According to DFT (r2SCAN), the (11-20) facet of NaCrSe2 [R-3m] (5.6-Å-thick slab) has an E_surf of 0.81 J m-2.

At the DFT-PBEsol level, the (010) facet of ordered ZnS0.5Se0.5 [Cm] (7.8-Å-thick slab) shows a calculated E_g (direct) of 2.357 eV.

According to DFT-PBE, CuAlNCl [P3m1] has a total (electronic + ionic) dielectric constant of 12.6.

At the DFT-PBE level, the Nb_{Ti} defect in ordered Hf0.5Ti0.5Si2 [P2/c] (1 out of 4) shows an a of 6.096 angstrom, a b-axis length of 4.943 angstrom, a unit-cell edge length c of 6.087 angstrom, a mean distance between the dopant and its 10 nearest neighbours of 2.738 angstrom and a change in cell volume per atom of 0.298 %.

At the DFT-PBEsol level, the (11-20) facet of PbAs2O6 [P-31m] (10.0-Å-thick slab) shows an E_vac − E_CBM of 4.51 eV.

According to r2SCAN+rVV10, the (11-20) facet of O3-type NaCrS2 (7.1-Å-thick slab) (remark: doubtful: it includes the strain energy of another functional's geometry) has an E_surf of 1.06 J m-2.

At the PBE+SOC level, the (001) facet of B1 PbTe (13.1-Å-thick slab) shows an E_vac − E_VBM of 4.57 eV. Experimentally, PbTe (Fm-3m) has an ionisation energy of 5 eV (photoemission threshold).

According to DFT-PBEsol, the (100) facet of Co2Si [Pnma] (4.8-Å-thick slab) has a ⟨d_NN⟩ of 2.271 angstrom, a distance between the top and bottom atomic planes of the slab of 3.926 angstrom and a minimum distance between any two atoms of 2.252 angstrom.

At the r2SCAN+D3(BJ) level, As substituting for S in Hf2ZrS2Se4 [Cm] (1 in 6) shows an a of 6.456 angstrom, a b-axis length of 11.19 angstrom, a unit-cell edge length c of 6.063 angstrom, a mean distance between the dopant and its 3 nearest neighbours of 2.654 angstrom and a change in cell volume per atom of -1.340 %.

At the revPBE level, the (11-20) facet of MoSi3C4 [P3m1] (4.6-Å-thick slab) shows an E_vac − E_CBM of 4.71 eV.

According to DFT-PBEsol, the W_{Mo} defect in a sheet of MoTe2 (1 out of 12) has an E_vac − E_CBM of 3.74 eV.

According to DFT-PBEsol, the (100) surface of Sr4As2O [I4/mmm] (12.0 Å film) has a ⟨d_NN⟩ of 2.712 angstrom, a distance between the top and bottom atomic planes of the slab of 10.11 angstrom and a minimum distance between any two atoms of 2.409 angstrom.

At the DFT (r2SCAN) level, the (110) facet of RuRhAl2 [P4/mmm] (4.2-Å-thick slab) shows a work function Φ of 4.79 eV.

According to SevenNet-l3i5 (machine-learned potential), ScInGa2O6 [R3] has a Debye temperature from elastic constants of 500.4 K.

According to DFT-PBEsol, a 2D slab of ordered ZrSeTe0.25S0.75 has a ⟨d_NN⟩ of 2.611 angstrom, a thickness between the outermost atoms of 3.510 angstrom, an a of 7.434 angstrom, a mean interatomic distance between tellurium and its 3 nearest neighbouring atoms of 2.895 angstrom and a mean interatomic distance between sulfur and its 3 nearest neighbouring atoms of 2.541 angstrom.

According to PBE0@PBE, the v_{O}⁰ defect (1-fold site) in Ga3PO7 [R3m] (cell size N_atoms = 33) has a calculated max. energy gap near E_F of 4.521 eV and a calculated HOMO-LUMO gap of 4.521 eV.

At the DFT-PBEsol level, HgGeSe2 [Pmn21] (remark: doubtful: the k-points may have missed a band edge, or a crossing of bands) shows a calculated bandgap of 0.31 eV.

According to DFT (LDA), the (110) facet of CoCuAl [F-43m] (9.7-Å-thick slab) (remark: doubtful: the run may have ended in a false, metastable or unconverged electronic or spin state) has a net magnetization of 0.04 μB/atom.

According to rVV10, the Ag_{Cu} defect in Cu (1 out of 27) has a N(E) within ~0.4 eV of E_F of 0.284 states/eV per atom.

At the DFT-PBEsol level, RuPtO4 [Cmmm] shows an a of 6.363 angstrom, a b-axis length of 6.364 angstrom and a unit-cell edge length c of 3.136 angstrom.

According to BLYP, the (100) facet of KMgBi [P4/nmm] (9.7-Å-thick slab) has an E_vac − E_CBM of 2.25 eV.

At the DFT-PBEsol level, the (110) facet of ordered In0.5Ga0.5TlSe2 [P2/m] (17.0-Å-thick slab) shows an E_vac − E_VBM of 4.67 eV.

According to DFT-PBEsol, the (110) surface of Cr3Te4 [C2/m] (7.5 Å film) has a ⟨d_NN⟩ of 2.632 angstrom, a distance between the top and bottom atomic planes of the slab of 6.289 angstrom and a minimum distance between any two atoms of 2.593 angstrom.

According to DFT-PBE, the (11-20) facet of AgCuAl [R3m] (7.2-Å-thick slab) has a N(E) within ~0.2 eV of E_F of 0.390 states/eV per atom.

At the DFT-PBE level, omega-phase Zr shows a N(E) within ~0.4 eV of E_F of 1.080 states/eV per atom.

At the DFT (r2SCAN) level, Li4SeSO8 [P-1] shows an excess enthalpy over a mechanical mixture of P21/c Li2SO4 and P21/c Li2SeO4 of 2.675 meV per atom.

According to DFT-PBEsol, a (100) film of VO2 (about 11 Å thick, with S for the outermost O) has a N(E) within ~0.2 eV of E_F of 0.486 states/eV per atom, a spin polarization around the Fermi energy of 69.34 % and a largest on-site spin moment of 0.983 Bohr magnetons.

According to DFT (r2SCAN), WRu [P-6m2] has a N(E) within ~0.4 eV of E_F of 0.813 states/eV per atom.

At the optB88-vdW level, the N_{O} defect (next to 2 Ti) in Ba3ZrTi2O9 [Cmm2] (1 out of 18) shows a net spin magnetic moment per cell of 1 Bohr magnetons and a largest on-site spin moment of 0.630 Bohr magnetons.

At the PBE+D3(BJ) level, the In_{Hf} defect in Hf2TiSe6 [C2/m] (with 16.7% indium) shows a N(E) within ~0.4 eV of E_F of 0.235 states/eV per atom.

At the revPBE level, the S_{N} defect (site 4 of 4) in alpha-Si3N4 [P31c] (1 out of 16) (remark: doubtful: the moment doesn't fit the electron count, so bands are partly filled on this k-mesh) shows a net spin magnetic moment per cell of 0.889 Bohr magnetons and a largest on-site spin moment of 0.199 Bohr magnetons.

At the DFT (LDA) level, PbGeF4 [P21] shows a formation energy from the elements of -2.47 eV per atom.